Calculated properties

Within r2SCAN+rVV10//rev-vdW-DF2, Rh(hfac)(CO)2 adsorbed on Rh(211) precovered with 10.1 H per nm² (1.78 nm² cell, hfac: hexafluoroacetylacetonate) (remark: the same calculation in rev-vdW-DF2 missed its lab check on clean surfaces; the slab's lower magnetic state isn't used) is found to have an adsorbate binding energy (negative = attractive) of -3.87 eV.
N2O adsorbed on Ru(0001) precovered with 2.9 CH2CHCH2 per nm² (1.02 nm² cell) was studied in RPBE//rev-vdW-DF2 (remark: the same calculation in rev-vdW-DF2 missed its lab check on clean surfaces), where its adsorbate binding energy (negative = attractive) equals -0.26 eV.
Within RPBE//rev-vdW-DF2, Ir(acac)(CO)2 adsorbed on Ir(111) precovered with 5.0 C2H5 per nm² (1.61 nm² cell, acac: acetylacetonate) (remark: the same calculation in rev-vdW-DF2 missed its lab check on clean surfaces) is found to have an adsorbate binding energy (negative = attractive) of 1.73 eV and a change in adsorption energy relative to the clean surface (positive = weaker binding) of 2.70 eV.
Within r2SCAN+rVV10//rev-vdW-DF2, CH3CH(CH3)NH2 on the Co/Si-terminated (110) surface of CoSi2 (remark: the same calculation in rev-vdW-DF2 missed its lab check) is found to have an adsorbate binding energy (negative = attractive) of -1.41 eV and a formation energy (gas-phase references: CH4, NH3, H2) of 0.93 eV.
Within HSE06-D3//r2SCAN+rVV10, RuCp2 adsorbed on hydroxylated α-Al2O3(0001), with 5.1 terminal OH and 5.1 bridging OH per nm² (coverage 0.73 × 10¹⁴ cm⁻², molecular state) (remark: not checked against measurements; a bond of the surface opens) is found to have an electronic adsorption energy ΔE_ads, exothermic negative of -1.02 eV.
SiH2Cl2 on unterminated Si(111)-(2×2) adatom/rest-atom surface (coverage 0.65 × 10¹⁴ cm⁻², molecular state) was studied in HSE06-D3//r2SCAN+rVV10 (remark: the same calculation in r2SCAN+rVV10 missed its lab check; at best metastable, as a reacted form is lower in r2SCAN+rVV10), where its electronic adsorption energy ΔE_ads, exothermic negative equals -0.56 eV.
Within rev-vdW-DF2//r2SCAN+rVV10, NO adsorbed on amorphous HfO2 with 6.7 F per nm² (coverage 0.84 per nm², intact) (remark: not checked against measurements; one small patch, and a learned potential made the glass; the surface is metastable, as it has a lower form) is found to have an electronic adsorption energy ΔE_ads, exothermic negative of -0.47 eV.
EtOH adsorbed on β-Si3N4(0001) with 6.0 Cl and 6.0 NH per nm² (coverage 0.67 per nm², intact) was studied in ωB97M-V//r2SCAN+rVV10 (remark: not checked against measurements; at best metastable, as a reacted form is lower in r2SCAN+rVV10), where its electronic adsorption energy ΔE_ads, exothermic negative equals -0.29 eV.
Within rev-vdW-DF2, Hf(MeCp)2Me(OMe) adsorbed on bare W(110) (coverage 0.67 × 10¹⁴ cm⁻², molecular state) (remark: the same calculation in r2SCAN+rVV10 missed its lab check; partly dissociated, with a bond stretched by over 18%) is found to have an electronic adsorption energy ΔE_ads, exothermic negative of -3.44 eV.
Cr(CO)6 adsorbed on bare monoclinic ZrO2(-111) (coverage 0.75 per nm², intact) was studied in RPBE-D3//r2SCAN+rVV10 (remark: not checked against measurements), where its electronic adsorption energy ΔE_ads, exothermic negative equals -0.59 eV.
CoCp2 adsorbed on Co/Si-terminated CoSi(100) precovered with 2.6 N(CH3)2 per nm² (slab cell with a surface area of 1.56 nm²) was studied in r2SCAN+rVV10//rev-vdW-DF2 (remark: the same calculation in rev-vdW-DF2 missed its lab check on clean surfaces; the energy of spin polarization is rev-vdW-DF2's; the slab's lower magnetic state isn't used), where its adsorbate binding energy (negative = attractive) equals -0.96 eV and its change in adsorption energy relative to the clean surface (positive = weaker binding) equals 0.37 eV.
Within optB88-vdW//rev-vdW-DF2, H2 adsorbed on Al/Co-terminated CoAl(110) precovered with 7.7 CH3 per nm² (0.91 nm² cell) (remark: the same calculation in rev-vdW-DF2 missed its lab check on clean surfaces; it may split as it lands) is found to have an adsorbate binding energy (negative = attractive) of -0.09 eV.
Within RPBE-D3//r2SCAN+rVV10, MoCl5 adsorbed at a hydroxylated wurtzite ZnO(0001) surface bearing 5.6 OH in bridging sites per nm² (coverage 0.92 × 10¹⁴ cm⁻², molecular state) (remark: not checked against measurements; partly dissociated, with a bond stretched by over 18%; the slab has an unscreened polarization field; at best metastable, as a reacted form is lower in r2SCAN+rVV10; a bond of the surface opens) is found to have an electronic adsorption energy ΔE_ads, exothermic negative of -4.66 eV.
HBr adsorbed on Si/Ti-terminated C54-TiSi2(131) (axes a < b < c) was studied in r2SCAN+rVV10//rev-vdW-DF2 (remark: the same calculation in rev-vdW-DF2 missed its lab check; some starts fell apart, so it may be short-lived), where its adsorbate binding energy (negative = attractive) equals -0.73 eV.
Within optB88-vdW//rev-vdW-DF2, SiHCl3/Mo3Si(110) (Si termination, PF3 precoverage 3.7 nm⁻²) (slab cell with a surface area of 1.35 nm²) (remark: the same calculation in rev-vdW-DF2 missed its lab check on clean surfaces) is found to have an adsorbate binding energy (negative = attractive) of -0.73 eV.
NH2 adsorbed on AlN(10-10), with one NH2 on each top Al and one H on each top N (coverage 1.08 per nm², intact) was studied in rev-vdW-DF2//r2SCAN+rVV10 (remark: not checked against measurements), where its electronic adsorption energy ΔE_ads, exothermic negative equals -0.45 eV.
SiHCl3/H:4H-SiC(0001), with each top-layer Si bonded to a single H (coverage 1.02 × 10¹⁴ cm⁻², molecular state) was studied in RPBE-D3//r2SCAN+rVV10 (remark: not checked against measurements), where its electronic adsorption energy ΔE_ads, exothermic negative equals -0.30 eV.
MoO2Br2 adsorbed on Mo(321) precovered with 7.2 CH3 per nm² (1.11 nm² cell) was studied in optB88-vdW//rev-vdW-DF2 (remark: the same calculation in rev-vdW-DF2 missed its lab check on clean surfaces; the layer rearranges into a higher form than its reference, and a lower one may exist; the search may have missed a lower arrangement of the layer), where its adsorbate binding energy (negative = attractive) equals -3.49 eV.
Within optB88-vdW//rev-vdW-DF2, AlClI2 adspecies on the Al termination of NiAl(100) (remark: the same calculation in rev-vdW-DF2 missed its lab check; some starts fell apart, so it may be short-lived) is found to have an adsorbate binding energy (negative = attractive) of -3.11 eV and an energy of formation from Al(s), HCl(g), HI(g) and H2(g) of -6.16 eV.
XeF2 on α-cristobalite SiO2 (101) with 4.9 F per square nanometre (coverage 0.61 × 10¹⁴ cm⁻², molecular state) was studied in rev-vdW-DF2//r2SCAN+rVV10 (remark: not checked against measurements), where its electronic adsorption energy ΔE_ads, exothermic negative equals -0.28 eV.
Within rev-vdW-DF2, Al(N(CH3)2)Cl2 adsorbed on Al/Cu-terminated η2-CuAl(001) (axes b < c < a) (remark: this method missed its lab check) is found to have an adsorbate binding energy (negative = attractive) of -2.65 eV and a formation energy relative to Al(s), CH4(g), NH3(g), HCl(g) and H2(g) of -3.19 eV.
Within HSE06-D3//r2SCAN+rVV10, trisilylamine adsorbed on hydroxylated β-Ga2O3(010), with 5.8 terminal OH and 5.8 bridging OH per nm² (coverage 0.73 × 10¹⁴ cm⁻², molecular state) (remark: not checked against measurements) is found to have an electronic adsorption energy ΔE_ads, exothermic negative of -0.86 eV.
CH3/Al-terminated Al3Ti(110) with an Ti precoverage of 17.9 nm⁻² (slab cell with a surface area of 1.4 nm²) was studied in optB88-vdW//rev-vdW-DF2 (remark: the same calculation in rev-vdW-DF2 missed its lab check on clean surfaces; the program warned about an electronic state), where its adsorbate binding energy (negative = attractive) equals -3.02 eV and its change in adsorption energy relative to the clean surface (positive = weaker binding) equals -1.07 eV.
H2 on the fluorinated rutile SnO2(110) surface carrying 4.7 terminal and 4.7 bridging F atoms per nm² (coverage 0.78 × 10¹⁴ cm⁻², molecular state) was studied in RPBE-D3//r2SCAN+rVV10 (remark: not checked against measurements; depends on the slab's thickness), where its electronic adsorption energy ΔE_ads, exothermic negative equals -0.08 eV.
Within rev-vdW-DF2, TiCpCl3 adsorbed on Al-terminated γ-TiAl(110) precovered with 7.3 CH3 per nm² (slab cell with a surface area of 1.37 nm²) (remark: this method missed its lab check on clean surfaces; the surface itself rearranges; the layer rearranges into a lower form than its reference) is found to have an adsorbate binding energy (negative = attractive) of -0.93 eV and a change in adsorption energy relative to the clean surface (positive = weaker binding) of 0.00 eV.
Within RPBE-D3//r2SCAN+rVV10, F2/GaN(0001) with OH and H2O on the top-layer Ga atoms in a 3:1 ratio (coverage 0.95 × 10¹⁴ cm⁻², molecular state) (remark: not checked against measurements; the slab has an unscreened polarization field; the surface is metastable, as it has a lower form; at best metastable, as a reacted form is lower in r2SCAN+rVV10) is found to have an electronic adsorption energy ΔE_ads, exothermic negative of -0.24 eV.
Within optB88-vdW//rev-vdW-DF2, TaF5/Al-terminated Al3Ta(110) with an H precoverage of 17.2 nm⁻² (slab cell with a surface area of 1.4 nm²) (remark: the same calculation in rev-vdW-DF2 missed its lab check on clean surfaces; the surface itself rearranges; the search may have missed a lower arrangement of the layer; may include a further rebuilding of the surface) is found to have an adsorbate binding energy (negative = attractive) of -1.44 eV.
SiMe3(NHSiMe3) adsorbed on bare In0.5Ga0.5As(110) (coverage 0.51 per nm², intact) was studied in RPBE-D3//r2SCAN+rVV10 (remark: the same calculation in r2SCAN+rVV10 missed its lab check; the alloy is an ordered stand-in), where its electronic adsorption energy ΔE_ads, exothermic negative equals -0.73 eV.
Within optB88-vdW//rev-vdW-DF2, HF_ad on the Si termination of tetragonal WSi2(112) already bearing F adatoms at an areal density of 14.5 nm⁻² (slab cell with a surface area of 1.24 nm²) (remark: the same calculation in rev-vdW-DF2 missed its lab check on clean surfaces; the surface itself rearranges; the layer rearranges into a lower form than its reference; the layer has a lower arrangement that the search missed; may include a further rebuilding of the surface) is found to have an adsorbate binding energy (negative = attractive) of -0.37 eV and a change in adsorption energy relative to the clean surface (positive = weaker binding) of -0.09 eV.
Within optB88-vdW//rev-vdW-DF2, Sc(MeCp)3 adsorbed on Al/Sc-terminated Al3Sc(111) precovered with 15.3 Al per nm² (2.03 nm² cell) (remark: the same calculation in rev-vdW-DF2 missed its lab check on clean surfaces; the surface itself rearranges) is found to have an adsorbate binding energy (negative = attractive) of -1.69 eV and a change in adsorption energy relative to the clean surface (positive = weaker binding) of 0.02 eV.
Within optB88-vdW//rev-vdW-DF2, RuH2(PF3)4/Al-terminated RuAl(100) with an H precoverage of 13.6 nm⁻² (slab cell with a surface area of 1.61 nm²) (remark: the same calculation in rev-vdW-DF2 missed its lab check on clean surfaces; an adsorbed state may be short-lived; it may split as it lands) is found to have an adsorbate binding energy (negative = attractive) of -1.78 eV.
Within vdW-DF2, SiMe2(NMe2)2 adsorbed on θ-TaN(0001), with a full layer of NH in the places of the next N (coverage 1.12 × 10¹⁴ cm⁻², molecular state) (remark: not checked against measurements; an idealized termination) is found to have an electronic adsorption energy ΔE_ads, exothermic negative of -0.59 eV.